Task: estimate the r²SCAN result for V$_7$Cu in I4/mmm.
Answer: density of states N(E) averaged over approximately E$_F$ ± 0.2 eV 1.136 states/eV per atom